Calculated properties

GGA-PBEsol predicts that rhombohedral BeCd$_2$ZnS$_4$ in No. 160 has a calculated smallest valence-to-conduction band gap at the same k-point of 1.491 eV.
evGW0@r2SCAN gives tetragonal ordered Ca$_{0.8}$Sr$_{0.2}$O in No. 87 a calculated smallest valence-to-conduction band gap at the same k-point of 6.140 eV.
HSE06 hybrid DFT gives Al6WO12 in R-3 a calculated smallest valence-to-conduction band gap at the same k-point of 4.283 eV.
HSE03 gives ordered SnS0.25Se0.25Te0.5 in No. 160 a calculated smallest valence-to-conduction band gap at the same k-point of 0.293 eV.
GGA-PBEsol gives LiCd2GaS4 in I-42m (on the lattice of LiZn2GaS4) a calculated smallest valence-to-conduction band gap at the same k-point of 2.275 eV.
HSE06 hybrid DFT gives tetragonal ordered Cd$_{0.5}$Mg$_{0.5}$O in No. 123 a calculated smallest valence-to-conduction band gap at the same k-point of 3.695 eV.
r2SCAN meta-GGA predicts that KBaAs in F-43m (on the lattice of KBaP) has a calculated smallest valence-to-conduction band gap at the same k-point of 1.530 eV.
r2SCAN+D3(BJ) predicts that As2S2Se in R-3m has a calculated smallest valence-to-conduction band gap at the same k-point of 1.021 eV.